Simulation summary

## CaLi$_{4}$Se$_{2}$I$_{2}$ in No. 123
PBE+D3 results
formation energy per atom: -1.45 eV/atom

## Ca2HgGa2O6 in R-3m
PBEsol results
formation energy per atom: -1.70 eV/atom

## PdPtSi (palladium platinum silicide) in No. 189
PBEsol results
formation energy per atom: -0.77 eV/atom

## BaLi$_{2}$ intermetallic in No. 191
PBEsol results
formation energy per atom: 0.06 eV/atom

## V$_{2}$Re$_{2}$S$_{7}$Se in No. 6
PBE+D3(BJ) results
formation energy per atom: -0.71 eV/atom

## Au2Cu2BiSb in I4mm
PBEsol results
formation energy per atom: -0.01 eV/atom

## CsHSO4 in P21/c
PBE results
remark: doubtful: it includes the strain energy of another functional's geometry
formation energy per atom: -1.53 eV/atom
measured: formation enthalpy = -274 kcal/mol (298 K)

## defect chalcopyrite In$_{2}$HgTe$_{4}$
r²SCAN results
formation energy per atom: -0.41 eV/atom

## SrLaVO$_{4}$ (strontium lanthanum vanadium oxide) in No. 39
PBE+U results
formation energy per atom: -3.24 eV/atom

## Ba$_{2}$SrTi$_{3}$O$_{9}$ (barium strontium titanium oxide) in No. 8
MACE-MPA-0+D3(BJ) (machine-learned potential) results
formation energy per atom: -3.34 eV/atom

## Mg$_{3}$WO$_{6}$ (magnesium tungsten oxide) in No. 148
r²SCAN results
formation energy per atom: -2.79 eV/atom

## NiPdGeSi in Pmn21
PBE results
remark: doubtful: it includes the strain energy of another functional's geometry
formation energy per atom: -0.39 eV/atom